O vacancy with 2 added H atoms near the amorphous HfO2/amorphous SiO2 interface (d_int = 2.0 Å (in a-HfO2, from interface #1)) was studied in r2SCAN (remark: one site in one model; the defect moves or rebonds away from this site; a lower structure may be missing; the passivant doesn't stay bonded at the defect; an unsure charge correction; not checked against measurements), where its binding energy (positive if bound) relative to 2 free H atoms (Fermi level at the VBM of amorphous HfO2) equals 8.31 eV.

Within HSE06, the Sc-Li pair (Sc_Al–Li_Al) in AlN (charge 0, spin 1, about Cs symmetry, nucleus: N with 4 Al at 1.88 to 1.90 Å, 2.92 Å from the atom with the most spin, mean of 2 alike) is found to have a principal ¹⁴N hyperfine value (smallest in size) of 0.19 MHz, a principal ¹⁴N hyperfine value (middle in size) of 0.20 MHz, a principal ¹⁴N hyperfine value (largest in size) of 3.63 MHz and a core-polarization part of the isotropic ¹⁴N hyperfine coupling of -1.05 MHz.

Within r2SCAN+rVV10, the reaction Si3H8(g) → Si2H5* + SiH3* (dissociative adsorption) at two top atoms that face each other across a trough (bare Si and bare Si) on H-terminated Si(110) except at the reaction site (1.25 nm² supercell) (remark: this method missed its lab check on barriers) is found to have an activation barrier (from the adsorbed state) of 0.43 eV, a transition-state energy (relative to the separated reactants) of 0.08 eV, a reverse barrier of 2.59 eV and an overall barrier (largest rise from any state to a later one) of 0.43 eV.

the gas-phase reaction AlMeF2 → AlMeF + F was studied in a collision-limit estimate on CCSD(T)//PBE0-D3(BJ) (remark: not checked against measurements), where its log10 of an upper bound on the high-pressure rate constant in s⁻¹ (200 °C) equals -56.1, its log10 of an upper bound on the high-pressure rate constant in s⁻¹ (300 °C) equals -43.3 and its log10 of an upper bound on the high-pressure rate constant in s⁻¹ (400 °C) equals -34.4.